crystal  system  theory  remark  log10 of the rate coefficient for molecular desorption in s⁻¹ at 150 °C
amorphous HfO2 with 6.7 OH per nm²  HfCl4 adsorbed on a full inhibitor layer of octylphosphonic acid (bound by OctPO3H2 + OH* → PC8H17O3* + H* + H2O; 5.0 per nm²), 1.19 nm² cell  transition-state theory on HSE06-D3(BJ)//r²SCAN+rVV10  not checked against measurements; one patch of a glass that a learned potential made; the reference layer relaxed to a lower form; with estimated vibrations  12.8